{"formula": "organosilicate glass (SiCOH) with one methyl group to each Si (modelled as Si22C22O33H66)", "case": "reaction Si-CH3 + CH3OH → Si-OCH3 + CH4 of one molecule with one Si-CH3 bond, at one 1.84 Å bond picked as typical, with the attacked Si bonded to 3 O and 1 C, and the leaving C to 3 H and 1 Si at angles of 110°, 111° and 113° to the bond", "xc": "r2SCAN+rVV10", "remark": "not checked against measurements; the glass is a bond-switching model", "ΔE(free molecule + empty glass → pre-reaction complex) [eV]": -0.25}
{"formula": "bare WC(0001), ending in W", "case": "ordered monolayer of the thiol C6H6S (R-SH → RS* + ½ H2, R = phenyl), molecules packed at 3.42 per nm², 1 to a cell", "xc": "optB88-vdW on rev-vdW-DF2 geometries", "remark": "not checked against measurements; a ring has leant over, and binds through its carbons", "average reaction energy per adsorbate (uncoated surface and gas as reference, negative = favourable) [eV]": -2.77}
{"formula": "H-covered Ru(0001) (θ = 1 ML, fcc sites)", "case": "C atom (in a molecule with no bond to the surface; bonded to N and 2 C) of intact adsorbed aniline, adsorption density 0.99 nm⁻²", "xc": "r2SCAN on r2SCAN+rVV10 geometries", "net Bader charge of the carbon atom in the ground state [e]": 0.38}
{"formula": "(101) surface of α-cristobalite SiO2 with 4.9 Q³ silanols/nm²", "case": "band of the Si-O stretch of OH bonded to Hf and Si (one mode per cell) at the reacting site before the step O-HfCl3* + H2O2 → O-HfCl2(OOH)* + HCl (earlier: HfCl4 binds at O-H and loses Cl as HCl), lateral cell size 1.6 nm²", "xc": "rev-vdW-DF2", "remark": "not checked against measurements; less sure, as it couples to atoms that were held", "integrated IR absorption intensity per cell, polarised along the surface normal [km/mol]": 33}
{"formula": "β-ZrF4(100)", "case": "ligand transfer F* + SiHCl(CH3)2 → Cl* + SiHF(CH3)2, which hands Cl to a top Zr atom (originally bonded to 6 F), 1.54 nm² cell", "xc": "RPBE//r2SCAN+rVV10", "remark": "not checked against measurements", "ΔE of the deepest bound state found vs. the separated reactants [eV]": 0.10, "E(separated products) − E(most strongly bound state found) [eV]": -0.05}
{"formula": "beta-Ga2O3", "case": "Ga vacancy complexed with N incorporated on the O sublattice, Ga site with 4 O neighbours at a mean 1.84 Å and O site with 3 Ga neighbours at a mean 1.87 Å, magnetic moment 1 μ_B at q = -1 and 0 μ_B at q = -2, metastable configuration at q = -1", "xc": "HSE", "remark": "one charge is never the lowest (negative U); the host also self-traps holes; from an extrapolated curve; such barriers missed their lab check, and real ones can be far lower", "classical h⁺ capture barrier (CCD curve crossing, q_initial = -2) [eV]": 0.18}
{"formula": "amorphous In-Zn oxide (In:Zn = 1:3)", "case": "O atom (bonded to 1 In and 3 Zn; 3.30 Å from the defect) at interstitial H (charge -1; as a hydroxyl; nearest metals In at 2.6 Å, Zn at 2.7 Å, In at 2.7 Å, Zn at 2.9 Å and Zn at 2.9 Å)", "xc": "r²SCAN", "remark": "not checked against measurements; a learned potential made the glass; it may ionize in a larger cell; metals trap two of the electrons, and in HSE06 such forms are almost never as stable as charge +1; includes a lasting rearrangement of the glass; without the cell's charged background, about 0.2 eV higher per unit of positive charge; with the core hole its sign may differ", "initial-state contribution to the O 1s binding energy shift from the average over O atoms in the defect-free film [eV]": 0.00, "initial-state oxygen 1s core-electron binding energy minus that of the same atom without the defect [eV]": -0.06}
{"formula": "HfO2", "sg": "Pca21", "case": "C on O's site next to Sc on Hf's site, charge 0, spin 1/2, on the O site with 3 Hf at a mean 2.10 Å, about C1 symmetry, nucleus: Hf with 7 O at 2.03 to 2.25 Å, 4.64 Å from the atom with the most spin", "xc": "HSE", "remark": "this charge is never the stable one; the electron may be partly the host's own", "atomic spin population (Voronoi partitioning) [electrons]": 0.003, "d-projected spin magnetization within the atom's PAW sphere [electrons]": 0.003}
{"formula": "three-step thermal ALD of CoSi2 with CoH(PF3)4, SiH4 and H2 pulses, in that order, on Si-terminated CoSi2(111)", "case": "doses: 10 Pa for 2 s then 100 Pa for 10 s then 100 Pa for 10 s, with 5 s purges", "xc": "a mean-field microkinetic model on rev-vdW-DF2 (worse than guessing on published processes)", "remark": "this model missed its lab check; growth from the precursor alone may be false; no growth of CoSi2; that may be false, as this functional puts deposition too far uphill", "net growth per cycle (GPC) of Co at 100 °C [atoms/nm²]": 0.00, "net growth per cycle (GPC) of Si at 100 °C [atoms/nm²]": 0.00, "net growth per cycle (GPC) of Co at 200 °C [atoms/nm²]": 0.00, "net growth per cycle (GPC) of Si at 200 °C [atoms/nm²]": 0.00, "net growth per cycle (GPC) of Co at 300 °C [atoms/nm²]": 0.023, "net growth per cycle (GPC) of Si at 300 °C [atoms/nm²]": 0.046}
{"formula": "wurtzite GaN", "case": "interstitial Ga complexed with Cd incorporated on the Ga sublattice, charge +1, spin 1/2, about Cs symmetry, nucleus: N with 4 Ga at 1.93 to 1.99 Å, 1.93 Å from the atom with the most spin", "xc": "HSE", "remark": "this charge is never the stable one", "¹⁴N isotropic hyperfine coupling constant [MHz]": 29.4, "¹⁴N anisotropic hyperfine constant b (A∥ = a + 2b) [MHz]": 4.24, "e²Qq/h (¹⁴N) [MHz]": -1.46, "EFG asymmetry parameter η": 0.38, "atomic spin population (Voronoi partitioning) [electrons]": 0.080, "spin-up minus spin-down s occupation in the atom's PAW sphere [electrons]": 0.010}
{"formula": "YF3(010)", "case": "reaction Y* + 3 F* + 3 SiI4(g) → Y vacancy + YI3(g) + 3 SiFI3(g) at a top Y atom (originally bonded to 8 F), 1.66 nm² cell", "xc": "HSE06-D3(BJ)//r2SCAN+rVV10", "remark": "r2SCAN+rVV10 missed its lab check on which materials etch", "overall reaction energy, normalized per atom removed [eV]": 4.82}
{"formula": "gaseous Pt(CO)2(PMe3)", "case": "name: dicarbonyl(trimethylphosphine)platinum", "xc": "ωB97M-V without VV10//ωB97X-D3(BJ)", "permanent dipole moment [D]": 4.89}
{"formula": "α-Al2O3", "case": "Ta in an interstitial position, charge +1, spin 1, about S6 symmetry, nucleus: Ta with 6 O at 2.15 Å and 2 Al at 2.30 Å, part of the defect and with the most spin", "xc": "DD-PBE0 on HSE06 geometries", "remark": "transition-metal guests' couplings missed their lab check; the orbital term is left out, and may be large; the isotropic part lacks core polarization", "dipolar hyperfine coupling constant of ¹⁸¹Ta (T in A∥ = a_iso + 2T) [MHz]": -16.0}
{"formula": "silicon-germanium bond oxidation by an aqueous etchant of H2O2 plus HF in the Si(OH)3-GeH3 cluster used to model SiGe", "case": "+3 explicit H2O, [etchant] = 1 mol/L, preassociated, alternative to the lowest path, stepwise oxidation", "xc": "LC-ωPBE-D3(BJ)/SMD//B3LYP-D4", "remark": "this method missed its lab check; ωB97M-V's barriers for Ge and SiGe are far above those from measured etch rates", "Gibbs free energy of activation ΔG‡ at 25 °C for the greatest climb from the reactants or any previously reached minimum [kJ/mol]": 134.1}
{"formula": "monoclinic ZrO2", "case": "C incorporated on the O sublattice, O site type: 4 × Zr at mean 2.21 Å, spin polarization 0 μB at q = 0 and 1 μB at q = -1, metastable minimum used for q = 0", "xc": "DD-r2SCAN", "remark": "one charge is never the lowest (negative U); a lower electronic state was found; such values missed their lab check", "lattice relaxation energy in charge state 0, starting from the relaxed structure of charge state -1 [eV]": 1.60}
{"formula": "wurtzite AlN", "case": "Mn incorporated on the Al sublattice, charge +2, spin 1, about C3v symmetry, nucleus: Mn with 4 N at 1.80 to 1.81 Å, part of the defect and with the most spin", "xc": "HSE", "remark": "transition-metal guests' couplings missed their lab check; the orbital term is left out, and may be large", "lowest-magnitude ⁵⁵Mn principal HFCC Aii [MHz]": -54.8, "principal value of A(⁵⁵Mn) with the second-largest magnitude [MHz]": -82.8, "A(⁵⁵Mn) principal value of largest magnitude [MHz]": -82.8, "core contribution to the isotropic hyperfine coupling A_iso(⁵⁵Mn) [MHz]": -272}
{"formula": "reaction Mo(CH2CHCH2)Cp(CO)2* → Mo(CH2CHCH)Cp(CO)2* + H* on Mo(110) precovered with 9.1 NH per nm²", "case": "simulation cell of 1.75 nm² in the surface plane", "xc": "harmonic transition-state theory on RPBE//rev-vdW-DF2", "remark": "the layer has a lower arrangement that the search missed; the layer rearranges into a higher form than its reference, and a lower one may exist; may be too fast, as any rise to the separated fragments isn't counted; the reactant is unbound in this method, so this means little", "200 °C forward rate constant, log10(k/s⁻¹)": 2.4, "300 °C forward rate constant, log10(k/s⁻¹)": 4.3, "400 °C forward rate constant, log10(k/s⁻¹)": 5.6}
{"formula": "hexagonal wurtzite-phase CdS, space group P6₃mc (No. 186), with I on 6.25% of the S sites (1.2×10^21 cm^-3)", "case": "neutral dopants in a periodic supercell, lattice constants fixed at the undoped r2SCAN+rVV10 values, without SOC", "xc": "TASK on r2SCAN geometries", "remark": "not checked against measurements", "penetration of the Fermi level into the conduction band of the impurity-free host with as many electrons in a uniform positive background [eV]": 1.227}
{"formula": "rutile GeO2", "case": "Ni incorporated on the Ge sublattice, charge -1, spin 1/2, about D2h symmetry, nucleus: Ni with 6 O at 1.88 to 2.00 Å, part of the defect and with the most spin", "xc": "PBEsol on HSE06 geometries", "atomic spin population (Voronoi partitioning) [electrons]": 0.753}
{"formula": "a Si vacancy near the interface of SiO2 on Si(111)", "case": "4.0 Å into the Si from interface 1, at a site bonded to 4 Si", "xc": "HSE", "remark": "one site in one model", "total spin magnetization in charge state -2 [μB]": 0.00, "shortest Si-Si distance across the vacancy in charge state -2 [angstrom]": 2.66}
{"formula": "the second transition state in the aqueous cleavage of the Si-N bond of SiF3-NHCH3 (a cluster model of SiCN) by F⁻", "case": "3 further explicit waters, etchant at 1 mol/L, associative path; at this point: Si-O forms", "xc": "B3LYP-D4/C-PCM", "interatomic distance r(Si-N) for the bond to the departing group [angstrom]": 1.775, "imag. freq. (abs. value) [cm-1]": 63, "d(Si–O) of the forming bond [angstrom]": 2.400, "∠(forming bond, bond to LG) [deg]": 84}
{"formula": "BN", "sg": "F-43m", "case": "Ti migration by the vacancy mechanism, path: the lowest for long-range travel, on B's site, paired with a vacancy of B, charge -2", "xc": "HSE", "remark": "not checked against measurements", "activation energy for migration [eV]": 5.05, "migration volume (positive if pressure raises the barrier) [Å³]": 0.7, "rate of change of the diffusion barrier with equibiaxial tensile strain in the (001) plane, lowest value over orientations [meV/%]": -144, "strain derivative of the migration barrier for biaxial strain in the (001) plane (tensile positive), maximum over orientations [meV/%]": 195, "lowest (signed) strain coefficient of the migration energy among orientations, under uniaxial tension along [110] [meV/%]": -197, "(∂Em/∂ε)_max over orientations, uniaxial stress along [110], tension positive [meV/%]": 199}
{"formula": "4H-SiC", "case": "Al incorporated on the C sublattice, k configuration on the C sublattice, M(q = +4) = 1 μ_B, M(q = +3) = 2 μ_B", "xc": "HSE", "remark": "it has rearranged away from the named sites; the spin is unsure; one vibration describes it poorly; such values missed their lab check", "Huang–Rhys factor S for relaxation in charge state +4 from the geometry of charge state +3": 23, "1D effective phonon energy ħΩ, charge +4, +4/+3 CCD [meV]": 32, "Huang–Rhys factor S for relaxation in charge state +3 from the geometry of charge state +4": 31, "1D effective phonon energy ħΩ, charge +3, +4/+3 CCD [meV]": 32, "spectral width of the emission at T = 0 K (e⁻ capture, initial q = +4) [eV]": 0.26}
{"formula": "interstitial oxygen in amorphous indium zinc oxide (In:Zn = 1:1)", "case": "per-site values, averaged", "xc": "HISS", "remark": "a learned potential made the glass; not checked against measurements; it may sooner change its charge at most sites; a lower hop is often missed; the sites that gave a value needn't be typical", "lowest single-hop barrier (charge -2, the spare oxide ion moves on) [eV]": 0.77}